Computed values

r²SCAN+rVV10 + transition-state theory with a kT/h prefactor run on regular Si-Si bond site in the near-interface region of SiO2 on (001)-oriented Si0.5Ge0.5 pseudomorphically strained to Si, 1.6 Å into the Si0.5Ge0.5 from interface 1, total charge 0, reaction: Si-Si + H2 → Si-H + H-Si (remark: one path at one site in one model; the reactants have a lower arrangement; not checked against measurements) finished: log10 of the zero-point-corrected forward rate per second (at 125 °C) = -5.6, log10 of the zero-point-corrected forward rate per second (at 400 °C) = 2.2
r²SCAN+rVV10 + transition-state theory with a kT/h prefactor run on an O vacancy near the interface of nitrided SiO2 on Si(001), 1.1 Å into the Si from interface 1, total charge 0, reaction: Si-Si + H2 → Si-H + H-Si (remark: one path at one site in one model; not checked against measurements) finished: log10 of the zero-point-corrected forward rate per second (at 125 °C) = -8.9, log10 of the zero-point-corrected forward rate per second (at 400 °C) = 0.2, log10 of the zero-point-corrected reverse rate per second (at 125 °C) = -5.5, log10 of the zero-point-corrected reverse rate per second (at 400 °C) = 2.3
HISS + transition-state theory with a kT/h prefactor run on regular Si-O bond near the interface of nitrided SiO2 on 4H-SiC(11-20), 0.7 Å into the amorphous SiO2 from interface 1, total charge 0, reaction: Si-O + H2 → Si-H + H-O (remark: one path at one site in one model; not checked against measurements) finished: log10 of the zero-point-corrected forward rate per second (at 125 °C) = -20.6, log10 of the zero-point-corrected forward rate per second (at 400 °C) = -6.7, log10 of the zero-point-corrected reverse rate per second (at 125 °C) = 5.5, log10 of the zero-point-corrected reverse rate per second (at 400 °C) = 8.7
r²SCAN + transition-state theory with a kT/h prefactor run on regular network Zn-O bond near the interface of a-In3GaZn2O8 with an a-HfO2 overlayer, 0.9 Å into the amorphous HfO2 from interface 1, total charge 0, reaction: Zn-O + H2 → Zn-H + H-O (remark: one path at one site in one model; the bonds that change differ from those named; not checked against measurements) finished: log10 of the zero-point-corrected forward rate per second (at 125 °C) = 0.7, log10 of the zero-point-corrected forward rate per second (at 400 °C) = 5.9, log10 of the zero-point-corrected reverse rate per second (at 125 °C) = 4.2, log10 of the zero-point-corrected reverse rate per second (at 400 °C) = 8.0
r²SCAN + transition-state theory with a kT/h prefactor run on O vacancy near the amorphous Al2O3/β-Ga2O3(-201) interface, 1.1 Å into the β-Ga2O3 from interface 1, total charge +1, reaction: H in the O vacancy → the vacancy + H on a nearby anion (remark: one path at one site in one model; not checked against measurements) finished: log10 of the zero-point-corrected forward rate per second (at 125 °C) = -5.5, log10 of the zero-point-corrected forward rate per second (at 400 °C) = 2.2
r²SCAN + transition-state theory with a kT/h prefactor run on O-vacancy defect near the interface of an amorphous Al2O3 film on amorphous SiO2, 0.9 Å into the amorphous SiO2 from interface 1, total charge 0, reaction: Si-Si + H2 → Si-H + H-Si (remark: one path at one site in one model; not checked against measurements) finished: log10 of the zero-point-corrected forward rate per second (at 125 °C) = -21.5, log10 of the zero-point-corrected forward rate per second (at 400 °C) = -7.2, log10 of the zero-point-corrected reverse rate per second (at 125 °C) = -8.3, log10 of the zero-point-corrected reverse rate per second (at 400 °C) = 0.6
HISS + transition-state theory with a kT/h prefactor run on O-vacancy defect near the interface of an amorphous Al2O3 film on amorphous InGa3Zn2O8, 5.1 Å into the amorphous Al2O3 from interface 2, total charge +2, reaction: H in the O vacancy + H on a nearby anion → the vacancy + H2 (remark: one path at one site in one model; the H2 is bound to the site; the reactants have a lower arrangement; not checked against measurements) finished: log10 of the zero-point-corrected forward rate per second (at 125 °C) = 4.1, log10 of the zero-point-corrected forward rate per second (at 400 °C) = 7.9
r²SCAN+rVV10 + transition-state theory with a kT/h prefactor run on a Si dangling bond (backed by two Si and one O) near the interface of La-doped HfO2/SiO2 on Si(001), 0.4 Å into the Si from interface 4, the lower (001) face of Si against SiO2, total charge 0, reaction: Si• + H2 → Si-H + H (remark: one path at one site in one model; the released atom ends up bonded, not free; the same calculation in HSE06 missed its lab check) finished: log10 of the zero-point-corrected forward rate per second (at 125 °C) = 1.2, log10 of the zero-point-corrected forward rate per second (at 400 °C) = 6.2, log10 of the zero-point-corrected reverse rate per second (at 125 °C) = -3.8, log10 of the zero-point-corrected reverse rate per second (at 400 °C) = 3.3
RPBE + transition-state theory with a kT/h prefactor run on regular network Zn-O bond near the interface of a-InGaZn4O7 with an a-Al2O3 overlayer, 0.2 Å into the amorphous Al2O3 from interface 1, total charge 0, reaction: Zn-O + H2O → Zn-OH + H-O (remark: one path at one site in one model; not checked against measurements) finished: log10 of the zero-point-corrected forward rate per second (at 125 °C) = -5.8, log10 of the zero-point-corrected forward rate per second (at 400 °C) = 2.1, log10 of the zero-point-corrected reverse rate per second (at 125 °C) = -3.9, log10 of the zero-point-corrected reverse rate per second (at 400 °C) = 3.2
HSE06 + transition-state theory with a kT/h prefactor run on vacant O site near the boundary between non-crystalline SiO2 and non-crystalline InGaZnO4 (model 2), 3.4 Å into the amorphous InGaZnO4 from interface 2, total charge 0, reaction: the O vacancy + H2 → 2 H on its cations (remark: one path at one site in one model; not checked against measurements) finished: log10 of the zero-point-corrected forward rate per second (at 125 °C) = 7.2, log10 of the zero-point-corrected forward rate per second (at 400 °C) = 9.7, log10 of the zero-point-corrected reverse rate per second (at 125 °C) = 3.5, log10 of the zero-point-corrected reverse rate per second (at 400 °C) = 7.6
r²SCAN+rVV10 + transition-state theory with a kT/h prefactor run on near-interface N dangling bond back-bonded to two Si for Si3N4 on Si(001), 1.6 Å into the amorphous Si3N4 from interface 1, total charge 0, reaction: N-H + H′2 → N-H′ + HH′ (remark: one path at one site in one model; more than one step, with one saddle converged; not checked against measurements) finished: log10 of the zero-point-corrected forward rate per second (at 125 °C) = -14.5, log10 of the zero-point-corrected forward rate per second (at 400 °C) = -3.1, log10 of the zero-point-corrected reverse rate per second (at 125 °C) = -14.5, log10 of the zero-point-corrected reverse rate per second (at 400 °C) = -3.1
RPBE + transition-state theory with a kT/h prefactor run on a Si dangling bond (backed by three Si) near the interface of SiO2 on Si0.75Ge0.25(001) strained to Si, 0.8 Å into the Si0.75Ge0.25 from interface 2, total charge 0, reaction: Si• + H2O → Si-OH + H (remark: one path at one site in one model; the bonds that change differ from those named; the released atom ends up bonded, not free; the reactants have a lower arrangement; not checked against measurements) finished: log10 of the zero-point-corrected forward rate per second (at 125 °C) = 4.0, log10 of the zero-point-corrected forward rate per second (at 400 °C) = 7.9
r²SCAN + transition-state theory with a kT/h prefactor run on threefold-coordinated As with a dangling bond (bonded to one Al, one Ga and one In) near the interface of Al2O3 on As-terminated (001) In0.5Ga0.5As, 1.0 Å into the In0.5Ga0.5As from interface 2, the lower As-terminated (001) face of In0.5Ga0.5As against Al2O3, total charge 0, reaction: As• + NH3 → As-NH2 + H (remark: one path at one site in one model; the bonds that change differ from those named; the released atom ends up bonded, not free; not checked against measurements) finished: log10 of the zero-point-corrected forward rate per second (at 125 °C) = 3.3, log10 of the zero-point-corrected forward rate per second (at 400 °C) = 7.5, log10 of the zero-point-corrected reverse rate per second (at 125 °C) = -3.0, log10 of the zero-point-corrected reverse rate per second (at 400 °C) = 3.7
r²SCAN + transition-state theory with a kT/h prefactor run on an O vacancy near the interface of amorphous HfO2 on amorphous In2O3, 0.6 Å into the amorphous In2O3 from interface 1, total charge +1, reaction: H in the O vacancy → the vacancy + H on a nearby anion (remark: one path at one site in one model; not checked against measurements) finished: log10 of the zero-point-corrected forward rate per second (at 125 °C) = -0.5, log10 of the zero-point-corrected forward rate per second (at 400 °C) = 5.2
r²SCAN+rVV10 + transition-state theory with a kT/h prefactor run on O vacancy near the interface of SiO2 on relaxed Si0.25Ge0.75(001), 0.1 Å into the Si0.25Ge0.75 from interface 1, total charge 0, reaction: Si-Si + H2 → Si-H + H-Si (remark: one path at one site in one model; the reactants have a lower arrangement; not checked against measurements) finished: log10 of the zero-point-corrected forward rate per second (at 125 °C) = -5.1, log10 of the zero-point-corrected forward rate per second (at 400 °C) = 2.5
r²SCAN+rVV10 + transition-state theory with a kT/h prefactor run on Ge dangling bond back-bonded to three O atoms near the GeO2/Ge(111) interface, 5.9 Å into the amorphous GeO2 from interface 2, total charge 0, reaction: Ge• + H2 → Ge-H + H (remark: one path at one site in one model; not checked against measurements) finished: log10 of the zero-point-corrected forward rate per second (at 125 °C) = 0.7, log10 of the zero-point-corrected forward rate per second (at 400 °C) = 5.9
HSE06 + transition-state theory with a kT/h prefactor run on O-vacancy defect near the interface of an amorphous Al2O3 film on amorphous InGaZnO4, 2.0 Å into the amorphous Al2O3 from interface 1, total charge +2, reaction: H in the O vacancy + H on a nearby anion → the vacancy + H2 (remark: one path at one site in one model; not checked against measurements) finished: log10 of the zero-point-corrected forward rate per second (at 125 °C) = -4.9, log10 of the zero-point-corrected forward rate per second (at 400 °C) = 2.6, log10 of the zero-point-corrected reverse rate per second (at 125 °C) = 8.2, log10 of the zero-point-corrected reverse rate per second (at 400 °C) = 10.3
HISS + transition-state theory with a kT/h prefactor run on N dangling bond bonded to three Ga in the Al2O3/Al0.25Ga0.75N(0001) interfacial region, 1.0 Å into the Al0.25Ga0.75N from interface 2, the N face, (000-1), of Al0.25Ga0.75N against Al2O3, total charge 0, reaction: N-H + H′2 → N-H′ + HH′ (remark: one path at one site in one model; more than one step, with one saddle converged; not checked against measurements) finished: log10 of the zero-point-corrected forward rate per second (at 125 °C) = -13.1, log10 of the zero-point-corrected forward rate per second (at 400 °C) = -2.2, log10 of the zero-point-corrected reverse rate per second (at 125 °C) = -13.1, log10 of the zero-point-corrected reverse rate per second (at 400 °C) = -2.2
r²SCAN+rVV10 + transition-state theory with a kT/h prefactor run on O vacancy close to the Si(001)/Si4O5N2 interface, 1.9 Å into the amorphous Si4O5N2 from interface 1, total charge 0, reaction: among the atoms of Si-Si + H2O, a step that breaks Si-Si and O-H and forms Si-H and Si-H (remark: one path at one site in one model; a more direct path may be much lower; not checked against measurements) finished: log10 of the zero-point-corrected forward rate per second (at 125 °C) = 4.4, log10 of the zero-point-corrected forward rate per second (at 400 °C) = 8.1, log10 of the zero-point-corrected reverse rate per second (at 125 °C) = 5.3, log10 of the zero-point-corrected reverse rate per second (at 400 °C) = 8.7
r²SCAN+rVV10 + transition-state theory with a kT/h prefactor run on threefold-coordinated As atom (two Ga neighbors, one Al neighbor, one dangling bond) near the Al2O3/As-terminated GaAs(001) interface, 1.0 Å into the GaAs from interface 2, the lower As-terminated (001) face of GaAs against Al2O3, total charge 0, reaction: As• + H2 → As-H + H (remark: one path at one site in one model; the released atom ends up bonded, not free; not checked against measurements) finished: log10 of the zero-point-corrected forward rate per second (at 125 °C) = 7.6, log10 of the zero-point-corrected forward rate per second (at 400 °C) = 10.0
r²SCAN+rVV10 + transition-state theory with a kT/h prefactor run on an O vacancy near the interface of HfO2 on Si(001), 0.3 Å into the amorphous HfO2 from interface 1, the upper (001) face of Si against HfO2, total charge 0, reaction: among the atoms of the O vacancy + H2, a step that breaks Si-H, Si-H and O-Hf and forms Si-H and Si-H (remark: one path at one site in one model; a more direct path may be much lower; not checked against measurements) finished: log10 of the zero-point-corrected forward rate per second (at 125 °C) = -0.3, log10 of the zero-point-corrected forward rate per second (at 400 °C) = 5.3, log10 of the zero-point-corrected reverse rate per second (at 125 °C) = 3.5, log10 of the zero-point-corrected reverse rate per second (at 400 °C) = 7.6
LC-ωPBE + transition-state theory with a kT/h prefactor run on Si dangling bond with two Ge back bonds and one O back bond near the interface between a HfO2/SiO2 stack and Si0.75Ge0.25(001) strained to the Si lattice constant, 0.4 Å into the Si0.75Ge0.25 from interface 4, the lower (001) face of Si0.75Ge0.25 against SiO2, total charge 0, reaction: Si• + H2 → Si-H + H (remark: one path at one site in one model; the released atom ends up bonded, not free; the same calculation in HSE06 missed its lab check) finished: log10 of the zero-point-corrected forward rate per second (at 125 °C) = 2.6, log10 of the zero-point-corrected forward rate per second (at 400 °C) = 7.0
HSE06 + transition-state theory with a kT/h prefactor run on dangling bond of N3≡Si• type near the Si3N4 interface with both polar faces of GaN, 1.0 Å into the amorphous Si3N4 from interface 2, the N face, (000-1), of GaN against Si3N4, total charge +1, reaction: Si-H + H on an anion → bare Si + H2 (remark: one path at one site in one model; the bonds that change differ from those named; not checked against measurements) finished: log10 of the zero-point-corrected forward rate per second (at 125 °C) = -9.5, log10 of the zero-point-corrected forward rate per second (at 400 °C) = -0.1, log10 of the zero-point-corrected reverse rate per second (at 125 °C) = 7.8, log10 of the zero-point-corrected reverse rate per second (at 400 °C) = 10.1
r²SCAN + transition-state theory with a kT/h prefactor run on silicon dangling bond with two Si neighbors and one O neighbor, near the interface between Si(001) and Al2O3, 0.6 Å into the Si from interface 2, the lower (001) face of Si against Al2O3, total charge 0, reaction: Si• + H2 → Si-H + H (remark: one path at one site in one model; the released atom ends up bonded, not free; the same calculation in HSE06 missed its lab check) finished: log10 of the zero-point-corrected forward rate per second (at 125 °C) = 3.6, log10 of the zero-point-corrected forward rate per second (at 400 °C) = 7.6